Calculated properties

A fluorine–fluorine defect pair (F_O–F_O) in α-beryllium oxide (q = -2) was studied in r²SCAN (remark: such values missed their lab check, which had only other elements; functionals differ on Be's initial-state shifts), where its initial-state Be 1s core-level shift ΔE_B with respect to the perfect crystal for the atom at 1.3 Å from the defect centre equals -2.36 eV, its initial-state Be 1s core-level shift ΔE_B with respect to the perfect crystal for the atom at 1.5 Å from the defect centre equals -1.45 eV, its initial-state Be 1s core-level shift ΔE_B with respect to the perfect crystal for the atom at 2.0 Å from the defect centre equals -0.18 eV, its initial-state Be 1s core-level shift ΔE_B with respect to the perfect crystal for the atom at 2.4 Å from the defect centre equals -0.80 eV, its initial-state ΔE_B(Be 1s), defective minus perfect crystal, for a single atom 2.5 Å from the defect centre (lower signed value of 2 site types there) equals -1.11 eV and its initial-state chemical shift of the beryllium 1s binding energy, referenced to the perfect lattice, for the atom with the higher value of 2 distinct kinds lying 2.5 Å from the centre of the defect equals -1.00 eV.